First-principles data

DFT (r2SCAN) gives Ba4SrAg [P21/m] (remark: elastically unstable) a stiffness matrix element C11 of 19.3 GPa, a stiffness matrix element C12 of 6.2 GPa, a stiffness matrix element C13 of 6.0 GPa, a stiffness matrix element C22 of 17.2 GPa, a stiffness matrix element C23 of 6.5 GPa and a stiffness matrix element C33 of 19.6 GPa.
DFT (r2SCAN) gives ZrIrPdCu [Pmmm] a stiffness matrix element C44 of 113 GPa, a stiffness matrix element C55 of 88.3 GPa and a stiffness matrix element C66 of 120 GPa.
DFT (r2SCAN) gives Ti5MoRh4 [P4/mmm] a stiffness matrix element C11 of 233 GPa, a stiffness matrix element C12 of 227 GPa, a stiffness matrix element C13 of 136 GPa, a stiffness matrix element C33 of 328 GPa, a stiffness matrix element C44 of 49.5 GPa and a stiffness matrix element C66 of 56.5 GPa.
DFT (r2SCAN) gives tetragonal Cu3 Ru1 Zn4 [P4/mmm] a stiffness matrix element C11 of 225 GPa, a stiffness matrix element C12 of 81.4 GPa, a stiffness matrix element C13 of 144 GPa, a stiffness matrix element C33 of 158 GPa, a stiffness matrix element C44 of 103 GPa and a stiffness matrix element C66 of 48.0 GPa.
DFT (r2SCAN) gives orthorhombic Ag4 La3 Si4 [Immm] a stiffness matrix element C44 of 29.3 GPa, a stiffness matrix element C55 of 48.1 GPa and a stiffness matrix element C66 of 57.3 GPa.
DFT (r2SCAN) gives Hf5Ru6In [Immm] a stiffness matrix element C44 of 93.7 GPa, a stiffness matrix element C55 of 129 GPa and a stiffness matrix element C66 of 93.4 GPa.
r2SCAN+rVV10 gives cubic CsSnBr3 [Pm-3m] a stiffness matrix element C11 of 55.8 GPa, a stiffness matrix element C12 of 7.6 GPa and a stiffness matrix element C44 of 5.8 GPa.
DFT (r2SCAN) gives NdCr2B6 [Immm] a stiffness matrix element C11 of 416 GPa, a stiffness matrix element C12 of 78.9 GPa, a stiffness matrix element C13 of 74.4 GPa, a stiffness matrix element C22 of 358 GPa, a stiffness matrix element C23 of 134 GPa and a stiffness matrix element C33 of 491 GPa.